Calculated properties

An yttrium-for-hafnium substitution adjacent to a tungsten-for-hafnium substitution in baddeleyite-type hafnium oxide (charge 0, spin 1/2, about C1 symmetry, nucleus: O with 1 W at 2.11 Å and 3 Hf at 2.17 to 2.27 Å, 2.11 Å from the atom with the most spin) was studied in HSE, where its oxygen-17 hyperfine interaction tensor eigenvalue closest to zero equals 3.82 MHz, its ¹⁷O A-tensor eigenvalue of intermediate magnitude equals 5.30 MHz, its ¹⁷O principal hyperfine coupling constant (largest in magnitude) equals -10.0 MHz and its core correction A$_{1c}$ to the ¹⁷O Fermi-contact hyperfine coupling equals 2.23 MHz.
A nitrogen-for-oxygen substitution adjacent to a calcium-for-aluminum substitution in alpha-alumina (charge +1, spin 1/2, about C1 symmetry, nucleus: O with 1 N at 1.42 Å and 2 Al at 1.87 to 2.07 Å, 1.42 Å from the atom with the most spin) was studied in HSE (remark: this charge is never the stable one), where its oxygen-17 hyperfine interaction tensor eigenvalue closest to zero equals 4.87 MHz, its ¹⁷O A-tensor eigenvalue of intermediate magnitude equals 8.69 MHz, its ¹⁷O principal hyperfine coupling constant (largest in magnitude) equals -39.6 MHz and its core correction A$_{1c}$ to the ¹⁷O Fermi-contact hyperfine coupling equals 9.88 MHz.